HISS predicts that Li on Ga's site next to Zn on Ga's site in wurtzite GaN (P63mc) (net spin 1 μB at charge -2 and 0 μB at charge -3) (remark: the pair isn't bound at some charges; from an extrapolated curve; such barriers missed their lab check, and real ones can be far lower) has a classical capture barrier from the configuration-coordinate curves (hole capture at charge -3) of 1.60 eV.
rev-vdW-DF2 predicts that an ordered monolayer of the alkyne C12H5F17 (R-C≡CH → RCC* + ½ H2, R = 1H,1H,2H,2H-perfluorodecyl) on unmodified copper (100) (2.63 molecules per nm², 1 per cell) (remark: this kind of calculation missed its lab check; such tilts were far too large) has a tilt of the tails from the surface normal of 52 degrees.
PBEsol ΔSCF on r2SCAN geometries gives the silicon-strontium pair (Si_La–Sr_La) in hexagonal lanthanum(III) oxide (P3̄m1) (charge 0, atom: Si with 4 O at 1.65 to 1.67 Å, part of the defect) (remark: such values missed their lab check; the frozen core may make Si's shifts 10 to 20% too large) a core-level Si 2p binding-energy shift (relative to Si on La's site at charge +1) of -0.14 eV.
r2SCAN+rVV10 gives a polar o-phase (Pca21) ZrO₂ (111) film with 5 layers of metal ions and vacuum on both sides (polar axis c, with 1 × (O added as a peroxide) on each face per 46 Å² cell) (remark: not checked against measurements; includes the effect of the field from its faces' net charge; it may have no barrier to the lower form; only metastable) an energy change from the bare film (per O added as a peroxide, taking up O2, negative if favorable) of 0.093 eV and an energy above the lowest structure found for this film of 21 meV per cation.
B3LYP-D4/C-PCM predicts that the second transition state in the aqueous cleavage of the Si-Si bond of SiH(OH)-Si on an edge of a ten-atom cage cut from silicon and capped with H, as on a (100) face (a cluster model of silicon) by F⁻ with NH4⁺ (3 further explicit waters, etchant at 1 mol/L, its parts already together, associative path; at this point: Si-Si breaks) has a Si-Si distance (bond to the leaving group) of 3.569 Å and a magnitude of the imaginary frequency of 37 cm-1.
rev-vdW-DF2 with HSE06 band edges gives a barium-on-zinc substitution (Ba_Zn) in ordered Mg₀.₅Zn₀.₅Se (P4̄m2) (an ordered alloy, with the pure elements as reservoirs) (remark: not converged with the cell's size; not checked against measurements) a formation energy with Fermi level in mid gap of -1.08 eV and a most stable charge with Fermi level in mid gap of 0.00 e.
harmonic transition-state theory on optB88-vdW//rev-vdW-DF2 gives CH₃CH(CH₃)OH* dissociation to CH₃CH(CH₃)O* + H* on Cl/Ir(111) with 7.8 Cl atoms/nm² (1.03 nm² cell) (remark: the same calculation in rev-vdW-DF2 missed its lab check on clean surfaces' barriers; the layer rearranges into a higher form than its reference, and a lower one may exist; the barrier may be too high, as the path starts above the reactants' lowest state; the search may have missed a lower arrangement of the layer; may be too fast, as any rise to the separated fragments isn't counted) a log10 of the forward rate constant in s⁻¹ (200 °C) of 0.3, a log10 of the forward rate constant in s⁻¹ (300 °C) of 2.5 and a log10 of the forward rate constant in s⁻¹ (400 °C) of 4.1.
HSE06 gives the carbon-vacancy pair (C_N–v_N) in h-boron nitride (at the measured lattice, charge +1, spin 1/2, about Cs symmetry, nucleus: N with 3 B at 1.41 to 1.49 Å, 2.5 Å from the atom with the most spin) a principal ¹⁴N hyperfine value (smallest in size) of -0.78 MHz, a principal ¹⁴N hyperfine value (middle in size) of -1.40 MHz, a principal ¹⁴N hyperfine value (largest in size) of 8.22 MHz and a core-polarization part of the isotropic ¹⁴N hyperfine coupling of -3.16 MHz.
r2SCAN gives an As vacancy near the As-terminated GaAs(001)/Al₂O₃ interface (9.4 Å into the GaAs from interface 1, the upper As-terminated (001) face of GaAs against Al2O3, at a site bonded to 4 Ga) (remark: one site in one model; the same calculation in HSE06 missed its lab check) a transition level above valence band of GaAs (+1/-1) of 0.46 eV.
HSE06 ΔSCF on r2SCAN geometries gives an O atom (neighbours Zn at 1.83 Å (which has 4 O), Ga at 1.83 Å (4 O), Zn at 1.92 Å (4 O); 2.37 Å from the defect) at an O vacancy with one H 2.6 Å away (charge -1; as H on metal; the missing O was bonded to 1 Ga and 3 Zn; the metals nearest to the vacant site are Ga at 1.5 Å, Zn at 1.7 Å, Zn at 1.8 Å, Zn at 3.0 Å and Ga at 3.3 Å) in a-In–Ga–Zn–O with cation ratio In:Ga:Zn = 1:3:2 (remark: not checked against measurements; a learned potential made the glass; metals trap two of the electrons, and in HSE06 such forms are almost never as stable as charge +1; without the cell's charged background, about 0.2 eV higher per unit of positive charge) a core-level O 1s binding-energy shift (relative to its element's mean in the defect-free film) of -0.80 eV.
transition-state theory on HSE06-D3(BJ)//r2SCAN+rVV10 with a ωB97M-V cluster correction predicts that the reaction NH2* → NH* + H* (decomposition of an adsorbed fragment; the group's H moves to a surface C atom that is bonded to its site) at two bonded surface atoms (C-NH2 and bare C) on otherwise H-covered diamond(110) (1.07 nm² cell) (remark: r2SCAN+rVV10 missed its lab check on barriers) has a log10 of the rate constant of crossing the barrier in s⁻¹ (700 °C) of 4.2, a log10 of the rate constant of crossing the barrier in s⁻¹ (900 °C) of 5.7 and a log10 of the rate constant of crossing the barrier in s⁻¹ (1100 °C) of 6.8.
PBEsol on rescaled r2SCAN geometries (VASP) gives Ni solute atom at an Al lattice site, coherent TB on (111), in scandium trialuminide (Pm3̄m) (a mirror twin) (remark: not checked against measurements) a segregation energy (on the site nearest the fault plane, negative if bound) of -0.153 eV.
optB88-vdW on rev-vdW-DF2 geometries gives an ordered monolayer of the carboxylic acid C8H8O2 (R-COOH → RCOO* + H*, R = benzyl, H* on a surface anion) on clean rutile TiO₂(110) (remark: not checked against measurements; sensitive to the slab's thickness; a small difference, which magnifies errors; at one density or more, not every molecule is bonded to the surface; at one density or more, protons moved, so the layer isn't quite the equation's product) a reaction energy per added molecule (on going from 3.49 to 5.23 per nm², negative if favourable) of -0.9 eV.
RPBE ΔSCF on r2SCAN+rVV10 geometries gives a C atom (in C14H17Ru; bonded to H and 2 C, and to Ru of the surface) of reacted Ru(EtCp)2 (split into C14H17Ru (on Al and Ru) and H (on Ru)) on clean RuAl(110) (coverage 1.00 per nm²) (remark: not checked against measurements; other products may be lower) a core-level C 1s binding-energy shift (relative to C bonded to H, 2 C and Ru in gaseous Ru(EtCp)2, the higher in binding energy of 2 such, after adding the adsorbate-free surface's work function) of -1.37 eV.
DD-r2SCAN predicts that an antimony-on-boron substitution (Sb_B) in cubic boron monoarsenide (net spin 0 μB at charge +2 and 1 μB at charge +1) (remark: such values missed their lab check) has an emission width at 0 K (electron capture at charge +2) of 0.12 eV and an emission width at 0 K (hole capture at charge +1) of 0.13 eV.
PBEsol on rescaled r2SCAN geometries predicts that a freestanding 3.15-nm-thick (100)-oriented thin film of platinum dialuminide (Fm3̄m) (21 atomic layers, both faces Al-terminated, 300 K, current along [001]) (remark: not checked against measurements) has a ballistic conductance per width of 31.6 G₀/nm, a ballistic conductance per cross-sectional area of 0.779 ×10¹⁵ S/m², a ratio to the bulk's ballistic conductance per area of 0.844 and a ratio to the bulk's conductivity (at the same constant relaxation time) of 0.758.
r2SCAN ΔSCF on r2SCAN+rVV10 geometries gives an Al atom (in C3H7AlO; bonded to O, and to 3 O of the surface) of the adsorbed product of the step O-H* + O-AlMe(OiPr)* → (O)2Al(OiPr)* + CH4 (earlier: AlMe2(OiPr) monomer binds at O-H and loses Me as CH4) on amorphous Ta2O5 with 4.7 OH per nm² (coverage 0.79 per nm²) (remark: its lab check passed, but had no case like this; one small patch, and a learned potential made the glass; the surface is metastable, as it has a lower form; its calibration, in a metal, may not carry over; the product may have lower forms) a core-level Al 2p3/2 binding energy (from the vacuum level of the adsorbate-free surface, calibrated to one measured line) of 79.39 eV.
HSE06 gives a gold-on-aluminum substitution (Au_Al) in aluminium nitride (charge 0, spin 1, about C1 symmetry, nucleus: N with 3 Al at 1.87 to 1.88 Å and 1 Au at 2.17 Å, 2.17 Å from the atom with the most spin) an isotropic ¹⁴N hyperfine coupling a of 11.6 MHz, an axial ¹⁴N hyperfine coupling b (A∥ = a + 2b) of 8.85 MHz, a quadrupole coupling eQVzz/h of ¹⁴N of 3.86 MHz, a field-gradient asymmetry η of 0.08, a net spin on the atom (in its Voronoi cell) of 0.369 electrons and a net s spin on the atom (in its PAW sphere) of 0.013 electrons.
r2SCAN gives the carbon-calcium pair (C_O–Ca_Hf) in monoclinic hafnium dioxide (in its lowest form at each charge) (remark: not checked against measurements) a relaxation volume (charge -1, Fermi level at the valence band top) of 11.7 Å³ and a relaxation volume (charge -1, Fermi level at the conduction band bottom) of 10.8 Å³.
rev-vdW-DF2 gives cyclo[CH₂CH₂CH₂CHCH]* on D0₂₃-ZrAl₃(110), Al termination (remark: this method missed its lab check) an adsorption energy (negative if bound) of -0.98 eV and a formation energy (against CH4(g) and H2(g)) of 3.83 eV.
HISS predicts that interstitial N near the interface of SiO2 on Si3N4 (1.1 Å into the amorphous SiO2 from interface 2, bonded to 1 N + 1 Si at charge +1, bonded to 3 Si at charge -3) (remark: one site in one model; its depth differs with its charge; the same calculation in HSE06 missed its lab check) has a transition level above valence band of amorphous Si3N4 (+1/-1) of 1.05 eV.
scalar-relativistic PBE0 predicts that an isolated pair of neutral Lu and Pb atoms (lowest electronic state found, relative to the separate atoms) (remark: not checked against measurements) has an interaction energy (1 Å apart) of 329.6 eV and an interaction energy (1.1 Å apart) of 211.6 eV.
r2SCAN+rVV10 gives the etch step CHF3(g) → CHF2 (on 1 Ni) + F (on 3 Ni) (CHF3 breaking its C-F bond) on Ni (111) surface, no adsorbates (0.83 nm² cell) a F-C distance at the transition state (a bond that the reaction breaks) of 2.04 Å and a lower bound on the transition state's imaginary frequency of 379 cm-1.
r2SCAN+rVV10 gives a single S adatom on Mo(211) (remark: not checked against measurements; the slab's magnetism may be an artefact) an adsorption energy from the free atom (negative if bound) of -6.233 eV.